formula & system & theory & remark & result \\
\hline
single W atom adsorbed on the Cu(111) surface at a biaxial tensile strain of 3% & - & RPBE & not checked against measurements & hopping diffusion barrier in the easiest direction 0.020 eV \\
Σ19 (532)[-111] symmetric tilt grain boundary in rock-salt MgO & - & r2SCAN & - & shortest Mg-Mg distance 2.52 Å; shortest Mg-O distance 1.96 Å; shortest O-O distance 2.52 Å \\
clean Si(100)-p(2×2) with buckled dimers & N atom (in N2, which has no bond to the surface; bonded to N; one of 2 alike) of reacted N2O (split into N2 (with no bond to the surface) and O (on Si)), surface coverage 0.85 nm⁻² & HSE06 ΔSCF on r2SCAN+rVV10 geometries & other products may be lower; less sure, as electrons probably drifted into a level that the hole pulls down; a charge-transfer final state, so the main line may lie higher & core-level N 1s binding energy (from the vacuum level of the adsorbate-free surface, calibrated to one measured line) 406.45 eV \\
a-InGaZnO (In:Ga:Zn = 1:1:2) & O atom (bonded to 2 In and 2 Zn at 2.02 to 2.29 Å), quenched, defect-free, sample ID 3 & LAK on r2SCAN geometries & such values missed their lab check; a learned potential made the glass & quadrupole coupling C_Q of ¹⁷O 2.71 MHz \\
gaseous MoHCp(CO)2 & - & ωB97M-V//ωB97X-D3(BJ) & - & energy of the triplet relative to the singlet 9.6 kJ/mol \\
CH$_{3}$ + O → CH$_{2}$ + OH reaction with all species adsorbed on Mo(110) & - & rev-vdW-DF2 & this method missed its lab check & activation barrier from the separately adsorbed reactants 1.38 eV \\
α-cristobalite SiO2(101) with 4.9 single silanols per nm² & Cl atom (in C2H5Cl3Ta; bonded to Ta; accepting an H bond from O; one of 3 alike) of the adsorbed product of the step O-TaCl4* + BEt3 → O-TaEtCl3* + BEt2Cl (earlier: TaCl5 binds at O-H and loses Cl as HCl), coverage 0.61 per nm² & HSE06 ΔSCF on r2SCAN+rVV10 geometries & its lab check passed, but had no case like this; the product may have lower forms & core-level Cl 2p3/2 binding energy (from the vacuum level of the adsorbate-free surface, calibrated to one measured line) 204.96 eV \\
amorphous In-Ga-Zn oxide (In:Ga:Zn = 3:1:2) & In atom (bonded to 5 O; to 6 O without the defect; 2.60 Å from the defect) at an O vacancy (charge 0; the missing O was bonded to 2 In, 1 Ga and 1 Zn; nearest metals Ga at 1.5 Å, In at 1.9 Å, Zn at 2.0 Å, In at 2.6 Å and Ga at 3.0 Å) & HSE06 on r2SCAN geometries & such values missed their lab check, which had only other elements; a learned potential made the glass & quadrupole coupling C_Q of ¹¹⁵In -220 MHz \\